DFT results

Q: What does HISS give for HfV2Si6 (space group C222)?
A: The volume is 13 Å³ per atom.

Q: What does r2SCAN0 give for Na4ZnAs2 (space group R-3m) (-0.8% biaxial strain in the (0001) plane)?
A: The calculated band-gap energy is 2.1 eV.

Q: What does HSE give for Ir5Ni (space group P4/mmm) (-2% biaxial strain in the (110) plane)?
A: The calculated band-gap energy is 0.0 eV.

Q: What does PET-OMAD-S (machine-learned potential) give for SrSbNO2 (space group Ima2)?
A: The lowest zone-center optical phonon frequency (negative if imaginary) is -75.38 1/cm.